Relaxed structures from a DFT study of NiCp(NO) adsorbed on Al/Ni-terminated NiAl(110) precovered with 3.0 (Cp) per nm²

They can include metastable forms and reference structures, such as a clean host or a free molecule. Learned potentials proposed many of the starting structures, and made any amorphous part.

A slab (Al56C30H30NNi57O), relaxed in rev-vdW-DF2 with the first 56 atoms held:
175
Lattice="14.112 0 0 -4.704 11.6418 0 0 0 27.5" pbc="T T F"
Ni 0 0 6
Ni 7.056 0 6
Al 4.704 0.832 6
Al 11.76 0.832 6
Ni 2.352 1.663 6
Ni 9.408 1.663 6
Al 0 2.495 6
Al 7.056 2.495 6
Ni 4.704 3.326 6
Ni 11.76 3.326 6
Al 2.352 4.158 6
Al 9.408 4.158 6
Ni 0 4.989 6
Ni 7.056 4.989 6
Al -2.352 5.821 6
Al 4.704 5.821 6
Ni 2.352 6.652 6
Ni 9.408 6.652 6
Al 0 7.484 6
Al 7.056 7.484 6
Ni -2.352 8.316 6
Ni 4.704 8.316 6
Al 2.352 9.147 6
Al 9.408 9.147 6
Ni 0 9.979 6
Ni 7.056 9.979 6
Al -2.352 10.81 6
Al 4.704 10.81 6
Ni 3.528 0 8.037
Ni 10.584 0 8.037
Al 1.176 0.832 8.037
Al 8.232 0.832 8.037
Ni 5.88 1.663 8.037
Ni 12.936 1.663 8.037
Al 3.528 2.495 8.037
Al 10.584 2.495 8.037
Ni 1.176 3.326 8.037
Ni 8.232 3.326 8.037
Al -1.176 4.158 8.037
Al 5.88 4.158 8.037
Ni 3.528 4.989 8.037
Ni 10.584 4.989 8.037
Al 1.176 5.821 8.037
Al 8.232 5.821 8.037
Ni -1.176 6.652 8.037
Ni 5.88 6.652 8.037
Al 3.528 7.484 8.037
Al 10.584 7.484 8.037
Ni 1.176 8.316 8.037
Ni 8.232 8.316 8.037
Al -1.176 9.147 8.037
Al 5.88 9.147 8.037
Ni -3.528 9.979 8.037
Ni 3.528 9.979 8.037
Al 1.176 10.81 8.037
Al 8.232 10.81 8.037
Al 11.781 0.811 10.049
Al -0.012 2.464 10.028
Al 7.078 2.493 10.044
Al 4.726 5.816 10.029
Ni 4.707 8.292 10.025
Al 2.378 9.146 10.013
Al 9.406 9.111 10.038
Al -2.314 10.81 10.041
Al 4.713 10.795 9.997
Al 4.69 0.811 10.05
Ni 2.37 1.657 10.118
Ni 9.409 1.665 10.105
Ni 4.699 3.301 10.117
Ni 11.742 3.302 10.095
Al 9.389 4.131 10.056
Al 2.37 4.158 10.063
Ni -0.014 4.981 10.112
Ni 7.062 4.98 10.114
Al -2.333 5.818 10.051
Ni 9.418 6.635 10.077
Ni 2.384 6.652 10.083
Al -0.003 7.466 10.061
Al 7.072 7.477 10.057
Ni -2.349 8.288 10.091
Ni 0.021 9.984 10.098
Ni 7.084 9.959 10.083
Ni -4.683 11.631 10.065
Ni 2.359 11.631 10.055
Ni 5.927 1.597 11.881
Ni 1.119 3.296 11.91
Ni 10.589 4.972 11.905
Ni 1.235 8.357 11.904
Ni -3.498 9.951 11.876
Ni 3.566 9.971 11.931
Ni 5.842 11.6 11.906
Ni 12.953 1.636 12.018
Ni 3.532 5.127 11.993
Ni 5.881 6.68 11.967
Ni 8.222 8.333 12.03
Ni 8.236 3.265 12.108
Al -1.203 4.125 12.147
Al 5.952 4.117 12.127
Al 1.205 5.813 12.11
Ni -1.168 6.627 12.09
Al -1.148 9.127 12.135
Al 5.848 9.153 12.105
Ni -1.153 11.588 12.084
Al 1.181 0.761 12.178
Al 8.257 0.763 12.194
Al 10.6 2.434 12.189
Al 3.492 2.49 12.224
Al 8.262 5.832 12.166
Al 10.592 7.454 12.217
Al 1.268 10.767 12.203
Al 8.26 10.795 12.174
Al 3.56 7.551 12.25
N 4.54 4.322 13.374
H 12.851 1.819 13.789
H 8.059 8.54 13.794
O 3.899 3.138 13.908
C 8.785 7.675 13.944
C 13.417 0.868 13.999
H 5.451 1.184 14.202
H 10.048 4.312 14.226
Ni 4.424 5.991 14.169
C -0.779 6.322 14.243
C 5.161 0.132 14.263
C 8.255 2.99 14.274
C 9.664 3.299 14.295
C 0.653 6.171 14.285
H 1.353 7.004 14.288
C -0.922 11.365 14.256
H 2.973 0.427 14.428
H -1.294 7.261 14.429
H -3.567 8.943 14.414
H 6.97 11.159 14.419
H 7.479 3.73 14.472
H 7.325 6.066 14.463
C 10.084 7.962 14.515
C 8.04 11.341 14.523
C 0.609 0.899 14.616
H 1.289 1.752 14.588
C 0.962 4.819 14.578
C -1.323 5.039 14.573
C 8.337 6.454 14.566
C 8.147 1.629 14.742
C 10.371 2.153 14.738
H 1.959 4.391 14.683
C -0.948 10.007 14.74
C 1.244 10.667 14.694
C -0.265 4.134 14.766
H 11.741 4.855 14.783
H 2.323 10.659 14.832
H 7.217 1.143 15.009
C 9.423 1.135 15.016
H 11.428 2.112 14.982
H -1.848 9.457 15.001
C 0.363 9.603 15.006
H -0.361 3.103 15.086
H 6.213 7.983 15.144
H 3.598 8.644 15.075
H 9.652 0.134 15.378
C 3.998 7.692 15.418
H 0.663 8.632 15.392
C 9.283 6.085 15.544
C 10.344 7.002 15.517
C 5.391 7.344 15.453
C 8.901 10.727 15.456
C -4.011 11.45 15.507
C 5.493 6.038 16.01
C 3.262 6.627 16.016
H 8.666 9.845 16.048
H 9.2 5.236 16.22
H 6.404 5.481 16.209
H 2.193 6.595 16.186
H 11.212 6.985 16.174
H -3.162 11.225 16.15
C 4.169 5.592 16.326
H 3.913 4.615 16.729

A slab (Al56C30H30NNi57O), relaxed in rev-vdW-DF2 with the first 56 atoms held:
175
Lattice="14.112 0 0 -4.704 11.6418 0 0 0 27.5" pbc="T T F"
Ni 0 0 6
Ni 7.056 0 6
Al 4.704 0.832 6
Al 11.76 0.832 6
Ni 2.352 1.663 6
Ni 9.408 1.663 6
Al 0 2.495 6
Al 7.056 2.495 6
Ni 4.704 3.326 6
Ni 11.76 3.326 6
Al 2.352 4.158 6
Al 9.408 4.158 6
Ni 0 4.989 6
Ni 7.056 4.989 6
Al -2.352 5.821 6
Al 4.704 5.821 6
Ni 2.352 6.652 6
Ni 9.408 6.652 6
Al 0 7.484 6
Al 7.056 7.484 6
Ni -2.352 8.316 6
Ni 4.704 8.316 6
Al 2.352 9.147 6
Al 9.408 9.147 6
Ni 0 9.979 6
Ni 7.056 9.979 6
Al -2.352 10.81 6
Al 4.704 10.81 6
Ni 3.528 0 8.037
Ni 10.584 0 8.037
Al 1.176 0.832 8.037
Al 8.232 0.832 8.037
Ni 5.88 1.663 8.037
Ni 12.936 1.663 8.037
Al 3.528 2.495 8.037
Al 10.584 2.495 8.037
Ni 1.176 3.326 8.037
Ni 8.232 3.326 8.037
Al -1.176 4.158 8.037
Al 5.88 4.158 8.037
Ni 3.528 4.989 8.037
Ni 10.584 4.989 8.037
Al 1.176 5.821 8.037
Al 8.232 5.821 8.037
Ni -1.176 6.652 8.037
Ni 5.88 6.652 8.037
Al 3.528 7.484 8.037
Al 10.584 7.484 8.037
Ni 1.176 8.316 8.037
Ni 8.232 8.316 8.037
Al -1.176 9.147 8.037
Al 5.88 9.147 8.037
Ni -3.528 9.979 8.037
Ni 3.528 9.979 8.037
Al 1.176 10.81 8.037
Al 8.232 10.81 8.037
Al 4.689 0.815 10.05
Al 11.779 0.813 10.047
Al -0.014 2.466 10.028
Al 7.076 2.493 10.046
Al 4.723 5.818 10.028
Ni 4.703 8.295 10.025
Al 2.375 9.149 10.013
Al 9.402 9.111 10.04
Al -2.317 10.812 10.041
Al 4.711 10.796 9.999
Ni 2.367 1.659 10.119
Ni 9.405 1.662 10.104
Ni 4.698 3.304 10.117
Ni 11.741 3.305 10.093
Al 9.385 4.128 10.057
Al 2.367 4.161 10.061
Ni -0.019 4.986 10.116
Ni 7.059 4.983 10.116
Al -2.338 5.82 10.05
Ni 9.411 6.633 10.078
Ni 2.381 6.657 10.08
Al -0.005 7.472 10.058
Al 7.068 7.477 10.057
Ni -2.353 8.289 10.09
Ni 0.019 9.992 10.098
Ni 7.081 9.96 10.084
Ni -4.686 11.631 10.066
Ni 2.358 11.633 10.062
Ni 5.924 1.598 11.885
Ni 1.114 3.303 11.908
Ni 10.583 4.973 11.902
Ni 1.23 8.36 11.904
Ni -3.503 9.951 11.877
Ni 3.56 9.973 11.932
Ni 5.844 11.606 11.905
Ni 12.945 1.636 12.016
Ni 3.528 5.131 11.991
Ni 5.874 6.683 11.965
Ni 8.213 8.329 12.032
Ni 8.233 3.251 12.111
Al -1.208 4.129 12.147
Al 5.947 4.119 12.129
Al 1.202 5.819 12.104
Ni -1.175 6.643 12.087
Al -1.156 9.137 12.126
Al 5.841 9.157 12.104
Ni -1.159 11.603 12.085
Al 1.175 0.764 12.18
Al 8.259 0.761 12.214
Al 10.597 2.444 12.184
Al 3.487 2.498 12.219
Al 8.259 5.822 12.178
Al 10.581 7.457 12.215
Al 1.26 10.766 12.206
Al 8.26 10.792 12.175
Al 3.554 7.554 12.251
N 4.531 4.327 13.376
H 12.815 1.805 13.779
H 8.034 8.526 13.797
O 3.885 3.144 13.906
C 8.752 7.655 13.947
C 13.411 0.871 13.99
H 5.513 1.193 14.197
Ni 4.401 5.995 14.171
C -0.821 6.371 14.229
C -0.928 11.456 14.242
C 5.175 0.155 14.256
C 8.265 2.904 14.283
C 9.661 3.257 14.339
H 10.014 4.28 14.268
C 0.611 6.223 14.277
H 1.309 7.058 14.291
H 3.012 0.563 14.435
H -1.339 7.302 14.45
H -3.589 8.902 14.433
H 6.995 11.127 14.42
H 7.46 3.618 14.464
C 0.924 4.866 14.54
C -1.363 5.078 14.526
H 7.273 6.058 14.454
C 10.049 7.928 14.529
C 8.061 11.332 14.521
C 0.6 0.937 14.611
H 1.261 1.805 14.576
C 8.289 6.433 14.56
C 8.19 1.534 14.736
C -0.304 4.171 14.7
H 1.922 4.441 14.652
H 11.701 4.889 14.729
C -1.02 10.104 14.735
C 1.201 10.658 14.699
C 10.393 2.135 14.797
H 2.277 10.595 14.843
H 7.274 1.02 14.996
C 9.477 1.085 15.043
H 11.449 2.123 15.048
H -0.397 3.135 15.006
H -1.947 9.595 14.982
C 0.266 9.638 15.011
H 3.564 8.646 15.071
H 6.179 7.987 15.158
H 9.729 0.09 15.408
C 3.963 7.694 15.417
H 0.518 8.656 15.403
C 9.224 6.056 15.547
C 10.293 6.963 15.53
C 5.356 7.348 15.463
C 8.933 10.746 15.463
C -3.999 11.5 15.514
C 5.454 6.042 16.02
C 3.223 6.629 16.012
H 8.716 9.865 16.064
H 9.127 5.206 16.221
H 6.364 5.485 16.223
H 2.153 6.597 16.175
H 11.155 6.938 16.195
H -3.149 11.306 16.165
C 4.129 5.596 16.329
H 3.871 4.619 16.732

A slab (Al56C30H30NNi57O), relaxed in rev-vdW-DF2 with the first 56 atoms held:
175
Lattice="14.112 0 0 -4.704 11.6418 0 0 0 27.5" pbc="T T F"
Ni 0 0 6
Ni 7.056 0 6
Al 4.704 0.832 6
Al 11.76 0.832 6
Ni 2.352 1.663 6
Ni 9.408 1.663 6
Al 0 2.495 6
Al 7.056 2.495 6
Ni 4.704 3.326 6
Ni 11.76 3.326 6
Al 2.352 4.158 6
Al 9.408 4.158 6
Ni 0 4.989 6
Ni 7.056 4.989 6
Al -2.352 5.821 6
Al 4.704 5.821 6
Ni 2.352 6.652 6
Ni 9.408 6.652 6
Al 0 7.484 6
Al 7.056 7.484 6
Ni -2.352 8.316 6
Ni 4.704 8.316 6
Al 2.352 9.147 6
Al 9.408 9.147 6
Ni 0 9.979 6
Ni 7.056 9.979 6
Al -2.352 10.81 6
Al 4.704 10.81 6
Ni 3.528 0 8.037
Ni 10.584 0 8.037
Al 1.176 0.832 8.037
Al 8.232 0.832 8.037
Ni 5.88 1.663 8.037
Ni 12.936 1.663 8.037
Al 3.528 2.495 8.037
Al 10.584 2.495 8.037
Ni 1.176 3.326 8.037
Ni 8.232 3.326 8.037
Al -1.176 4.158 8.037
Al 5.88 4.158 8.037
Ni 3.528 4.989 8.037
Ni 10.584 4.989 8.037
Al 1.176 5.821 8.037
Al 8.232 5.821 8.037
Ni -1.176 6.652 8.037
Ni 5.88 6.652 8.037
Al 3.528 7.484 8.037
Al 10.584 7.484 8.037
Ni 1.176 8.316 8.037
Ni 8.232 8.316 8.037
Al -1.176 9.147 8.037
Al 5.88 9.147 8.037
Ni -3.528 9.979 8.037
Ni 3.528 9.979 8.037
Al 1.176 10.81 8.037
Al 8.232 10.81 8.037
Ni 2.359 1.653 10.019
Al 0.02 2.502 10
Al 7.067 2.48 10.021
Al 9.412 4.154 9.997
Ni 9.386 6.678 10.025
Ni 4.704 8.265 10.024
Al 2.358 9.139 9.995
Al 4.707 10.811 10.049
Al 4.678 0.805 10.074
Al 11.745 0.836 10.072
Ni 9.415 1.64 10.122
Ni 4.714 3.337 10.084
Ni 11.774 3.338 10.054
Al 2.371 4.162 10.084
Ni -0.003 4.993 10.12
Ni 7.019 4.993 10.07
Al -2.33 5.828 10.064
Al 4.695 5.801 10.134
Ni 2.345 6.628 10.09
Al -0.011 7.463 10.062
Al 7.052 7.486 10.076
Ni -2.362 8.327 10.072
Al 9.408 9.158 10.12
Ni 0.043 10.002 10.054
Ni 7.089 9.996 10.112
Al -2.333 10.815 10.105
Ni -4.698 11.623 10.073
Ni 2.341 11.613 10.064
Ni 5.893 1.643 11.903
Ni 13.003 1.73 11.907
Ni 8.29 3.3 11.915
Ni 10.552 4.957 11.922
Ni 1.227 8.364 11.917
Ni 3.463 9.947 11.925
Ni 1.144 3.317 11.962
Al 8.265 5.755 12.049
Al -1.094 9.127 12.005
Al 5.821 9.165 12.004
Ni 10.506 0.013 12.069
Al 1.184 0.866 12.081
Al 3.511 2.476 12.094
Ni -1.183 6.638 12.127
Ni 5.896 6.696 12.131
Al 10.571 7.436 12.054
Al 3.503 7.526 12.106
Ni 8.195 8.246 12.125
Ni -3.418 9.937 12.139
Al 8.205 10.909 12.137
Al 8.176 0.838 12.214
Al 10.615 2.521 12.189
Al 5.956 4.049 12.168
Al -1.191 4.132 12.209
Ni 3.456 5.005 12.183
Al 1.145 5.823 12.199
Ni -1.137 11.635 12.171
Al 1.199 10.823 12.386
C 9.161 8.114 14.019
C 10.396 8.944 14.023
C 6.133 5.947 14.132
C 3.784 6.004 14.091
C 5.008 6.833 14.071
C 8.039 9.008 14.09
C -4.12 10.321 14.094
C 8.527 10.396 14.146
C 10.3 0.142 14.24
C 4.19 4.63 14.177
C 5.65 4.566 14.212
C -0.983 6.469 14.294
C -0.838 11.097 14.305
H -1.548 10.272 14.352
H 6.028 10.804 14.43
C 8.909 0.419 14.519
C 11.005 1.378 14.454
H 12.089 1.49 14.45
H 7.102 6.255 14.523
H 9.157 7.127 14.486
H -1.477 7.424 14.466
H 5.012 7.84 14.493
H -2.819 8.592 14.535
H 7.091 8.711 14.544
H 3.557 3.845 14.586
H 11.429 5.04 14.557
C -1.607 5.205 14.586
C 0.423 6.299 14.59
H 2.869 6.367 14.551
H -3.504 11.087 14.564
H 3.449 11.285 14.623
H 2.525 1.212 14.741
H 1.113 7.139 14.659
C 0.556 10.877 14.698
C 3.521 0.771 14.771
C 10.069 2.372 14.804
H 6.174 3.802 14.789
H 0.999 9.886 14.811
H 8.066 11.107 14.836
C 8.783 1.779 14.857
H 10.298 3.408 15.025
C -0.615 4.295 14.989
C 0.631 4.973 15.004
H 7.856 2.297 15.09
H -0.764 3.247 15.238
H 1.583 4.523 15.278
C 5.684 0.389 15.392
C 4.641 1.327 15.411
H 8.616 4.868 15.497
H 6.654 0.526 15.861
H 4.691 2.316 15.865
C 8.582 5.011 16.577
H 6.385 5.251 16.985
H 10.752 4.936 17.163
O 8.968 9.617 17.263
C 7.403 5.203 17.363
N 8.833 8.46 17.385
C 9.71 5.037 17.455
Ni 8.679 6.866 17.563
C 7.803 5.345 18.727
C 9.226 5.243 18.783
H 7.141 5.521 19.57
H 9.838 5.329 19.677
